formula; space group; system; method; interatomic distance for the most elongated Ge–Ge neighbor pair under 0% tensile strain [Å]; interatomic distance for the most elongated Ge–Ge neighbor pair under 1.2% tensile strain [Å]; interatomic distance for the most elongated Ge–Ge neighbor pair under 3% tensile strain [Å]; interatomic distance for the most elongated Ge–Ge neighbor pair under 6% tensile strain [Å]; interatomic distance for the most elongated Ge–Ge neighbor pair under 9% tensile strain [Å]; interatomic distance for the most elongated Ge–Ge neighbor pair under 12% tensile strain [Å]
Ge; Fd-3m; in uniaxial strain normal to (111), lateral lattice held; DFT-r2SCAN; 2.460; 2.481; 2.513; 2.572; 2.636; 2.708